Formula; Space group; Theory; Density of states within about 0.2 eV of the Fermi energy [states/eV per atom]
TaTcIrAl; P42/mmc; optB88-vdW; 0.144